Within SCAN+rVV10, RaMgBiH (No. 156) is found to have a mean electron effective mass of 0.22 electron masses. SiP2O6F2 (No. 147) (ε_biax = +1.5% in the (0001) plane, all other strains zero) was studied in HSE06+D3, where its mean electron effective mass equals 0.54 electron masses. YInCO (No. 166) was studied in r²SCAN, where its mean electron effective mass equals 0.26 electron masses. Within HSE06, KIBr (Cm) (remark: doubtful) is found to have a mean electron effective mass of 0.35 electron masses. Measurements on SrO (Fm-3m) find an electron mass of 0.77 m_e (polaron, Hall mobility). rock salt SrO was studied in TASK, where its mean electron effective mass equals 0.53 electron masses. Within rev-vdW-DF2, CdClI (No. 12) is found to have a mean electron effective mass of 0.27 electron masses. Tl2PdF3Br (No. 38) ([001], [100] shear strain component = +6.75%) was studied in AM05, where its mean electron effective mass equals 0.94 electron masses. C16H11IO (P1) was studied in HSE06+D3(BJ) (remark: doubtful), where its mean electron effective mass equals 4.73 electron masses. In4CO4 (No. 36) was studied in TPSS, where its mean electron effective mass equals 0.16 electron masses. Within PBEsol, Cs3Au2I (No. 15) is found to have a mean electron effective mass of 0.85 electron masses. C9H8BrNS (No. 2) was studied in vdW-DF-C09 (remark: doubtful), where its mean electron effective mass equals 3.28 electron masses. Within r²SCAN, kyanite (Al2SiO5) is found to have a mean electron effective mass of 0.42 electron masses. A two-dimensional crystal of WMo2S6 (+1.5% equibiaxial in-plane strain) was studied in GFN1-xTB (tight binding), where its mean electron effective mass equals 0.46 electron masses. BeCN2 (No. 122) was studied in PBEsol, where its mean electron effective mass equals 0.93 electron masses. SnH3BCl5NSi (No. 11) was studied in HSE06+D3(BJ), where its mean electron effective mass equals 2.20 electron masses. Within r2SCAN+D3(BJ), MgSiO3 (No. 14) is found to have a mean electron effective mass of 0.44 electron masses. As2SO2 (C2) was studied in HSE06+D3, where its mean electron effective mass equals 0.82 electron masses. C8H26Al2N4 (No. 2) (pressurized to 3 GPa) was studied in GLLB-SC, where its mean electron effective mass equals 1.30 electron masses. C3H9ClSi (No. 11) (pressurized to 4 GPa) was studied in HISS+SOC, where its mean electron effective mass equals 1.07 electron masses. C6H6AlIO2 (P-1) (at 0.5 GPa) was studied in r2SCAN+D3(BJ) (remark: doubtful), where its mean electron effective mass equals 4.25 electron masses. Within LDA, FeN3O3Br (No. 186) (pressurized to 1 GPa) (remark: doubtful) is found to have a mean electron effective mass of 4.12 electron masses. Rb2YBiS4 (No. 10) was studied in mBJ, where its mean electron effective mass equals 0.51 electron masses. Within r²SCAN, InAl5P2As4 (P3m1) (at 0.5 GPa) is found to have a mean electron effective mass of 0.34 electron masses. Within PBEsol+D3(BJ), BaCdAsF (No. 129) (uniaxially strained by +1.5% along [001]) is found to have a mean electron effective mass of 0.25 electron masses. Within PBEsol, Zn3SnCd6S2Te8 (No. 1) is found to have a mean electron effective mass of 0.16 electron masses. Within PBEsol, CaLiBi (P4/nmm) (remark: doubtful) is found to have a mean electron effective mass of 0.83 electron masses. Within LDA, PbCdSe2 (P3m1) (at 2 GPa) is found to have a mean electron effective mass of 0.21 electron masses. CS2 (No. 60) was studied in LDA, where its mean electron effective mass equals 0.99 electron masses. As measured, TiO2 (anatase, I41/amd) has an electron mass of 1 m_e (approximate). TiO2 (P6222) was studied in r²SCAN, where its mean electron effective mass equals 1.20 electron masses. Within vdW-DF, YLa3O6 (No. 148) is found to have a mean electron effective mass of 0.64 electron masses. C8H18N4O6 (No. 14) was studied in r2SCAN+rVV10, where its mean electron effective mass equals 4.59 electron masses. MgZnC (P-43m) was studied in LDA, where its mean electron effective mass equals 0.57 electron masses.